Calculated properties

transition-state theory on optB88-vdW//r²SCAN+rVV10 predicts that HfCl4 adsorbed on a full inhibitor layer of pyridine (bound by pyridine → C5H4N* + H*; 3.8 per nm²), less one molecule per cell, on clean (001) surface of C54-TiSi₂ (10 Pa gas pressure, 1.57 nm² cell) (remark: not checked against measurements; the slab has a lower form; with estimated vibrations) has a lg θ_eq for molecular adsorption at 250 °C, with no reactions considered of 0.0.
transition-state theory on HSE06-D3(BJ)//r²SCAN+rVV10 gives the reaction [C4H9O3P]H* + Ru(EtCp)2 → [C4H9O3P]Ru(EtCp)* + EtCpH (Ru(EtCp)2 = bis(ethylcyclopentadienyl)ruthenium) at a full inhibitor layer of butylphosphonic acid (bound by BuPO3H2 → PC4H10O3* + H*; 2.8 per nm²) on OH-covered wurtzite CoO(0001) (5.7 bridging OH/nm²) as a model for the native oxide on Co (10 Pa gas pressure, 1.40 nm² cell) (remark: not checked against measurements; an unconfirmed saddle; with estimated vibrations) an activation energy for reaction out of the adsorbed state from the Arrhenius equation at 250 °C of 2.24 eV, a log10 of the surface reaction rate constant relative to the adsorbed state, k in s⁻¹, T = 250 °C of -8.3, a base-10 logarithm of the reverse rate coefficient in s⁻¹ at 250 °C of 6.8 and a log₁₀ of the forward reaction rate per surface site (s⁻¹) at 250 °C, back reaction ignored of -14.2.